Computed values

compound; symmetry; system; functional; lowest optical-branch frequency at the BZ center (negative for an imaginary mode) [cm^-1]
CdHgSeTe; R3m; on the lattice of MgHgSeTe; DFT (PBEsol); 19.71
In2PAs; P-4m2; +2.25% uniaxial strain along [001]; PET-OMat-S (machine-learned potential); 59.78
AuCoSn2; R3; -; PET-OMat-S (machine-learned potential); 48.59
MgAl3; Cmmm; +3% biaxial strain in the (001) plane, other dimensions held; DFT (PBEsol); 84.22